Simulation summary

Formula	Symmetry	System	Method	Remark	Result
CuCoCrO4	P4122	at 300 K	r²SCAN+U	-	median free path (heat carriers) 48 nm; median speed (heat carriers) 3.7 km/s; median lifetime (heat carriers) 14 ps
gallium niobate (GaNbO4)	C2/m	-	r2SCAN	-	strongest infrared line 487 cm-1; strongest infrared line's intensity 1801 km/mol; total infrared intensity 7375 km/mol; highest polar longitudinal frequency 1018 cm-1
AgSeF6	Fm-3m	-	r2SCAN	may be too low, without LO-TO splitting	highest phonon frequency 474 cm-1
Au3ScO6	P-1	-	r2SCAN	-	isochoric specific heat at 298 K 0.258 J/(g K)
Bi2In4S9	P-3c1	at a temperature of 300 K	r2SCAN	-	lattice thermal conductivity (a) 1.5 W/(m K); lattice thermal conductivity (b) 1.5 W/(m K); lattice thermal conductivity (c) 2.0 W/(m K)
1:2 ordered perovskite barium calcium niobate	-	-	r2SCAN	-	strongest infrared line 618 cm-1; strongest infrared line's intensity 3385 km/mol; total infrared intensity 18843 km/mol; highest polar longitudinal frequency 820 cm-1
CaAsP	C2	-	r2SCAN	-	largest longitudinal e 0.20 C/m²; largest longitudinal d 2.6 pC/N; largest shear d 5.7 pC/N; size of hydrostatic d 0.3 pC/N; largest longitudinal g 17.6 mV m/N; largest thickness coupling k2 0.2 %
YVO2(SeO3)2	Aem2	conduction electrons	r²SCAN with spin–orbit coupling	-	highest power factor over relaxation time (300 K) 16 ×10¹⁰ W/(m K² s); highest power factor over relaxation time (600 K) 23 ×10¹⁰ W/(m K² s); highest power factor over relaxation time (900 K) 27 ×10¹⁰ W/(m K² s)
Na2CdSnS4	I-4	p-type conduction	r²SCAN with spin–orbit coupling	-	Seebeck coefficient at 900 K (doping 1e+18 per cm³) 725 μV/K; Seebeck coefficient at 900 K (doping 1e+19 per cm³) 527 μV/K; Seebeck coefficient at 900 K (doping 1e+20 per cm³) 333 μV/K; Seebeck coefficient at 900 K (doping 1e+21 per cm³) 160 μV/K
Ag3BiS3	R3c	conduction electrons	r²SCAN with spin–orbit coupling	The undoped crystal's own electrons and holes change the coefficient by 10 μV/K or more up to 10¹⁹ per cm³ at 900 K, and the second set's often at heavier doping and lower temperature too. Those values hang on the gap, and on giving electrons and holes the same relaxation time. r2SCAN usually makes a gap too narrow. HSE06 gives these bands a gap of 1.28 eV	Seebeck coefficient at 600 K (doping 1e+18 per cm³) -617 μV/K; Seebeck coefficient at 600 K (doping 1e+19 per cm³) -422 μV/K; Seebeck coefficient at 600 K (doping 1e+20 per cm³) -229 μV/K; Seebeck coefficient at 600 K (doping 1e+21 per cm³) -73 μV/K
Ba3P3N7	P2/c	at a temperature of 300 K	r2SCAN	-	cubic forces at classical thermal displacements percent of harmonic 13; four phonon percent of heat carrying phonons scattering 4; tunnelling percent of conductivity 3
TlSe-type thallium indium ditelluride	-	p-type conduction	HSE06 with spin–orbit coupling	-	Seebeck coefficient at 600 K (doping 1e+18 per cm³) 486 μV/K; Seebeck coefficient at 600 K (doping 1e+19 per cm³) 291 μV/K; Seebeck coefficient at 600 K (doping 1e+20 per cm³) 119 μV/K; Seebeck coefficient at 600 K (doping 1e+21 per cm³) 51 μV/K